One H2O molecule in densified amorphous SiO2 (at one cell's bottleneck, in a ring of 6 Si and 6 O atoms, centred 2.13 Å from the nearest atom of the undisturbed glass, closest contact H to O 1.92 Å) was studied in PBE0-D3(BJ) on r2SCAN+rVV10 geometries (remark: not checked against measurements; the glass is a bond-switching model), where its energy barrier for permeation from the gas phase to the highest saddle point on the most favourable path through the glass equals 1.25 eV and its migration barrier from the lowest-energy site to the highest saddle point on the most favorable path through the glass equals 1.49 eV.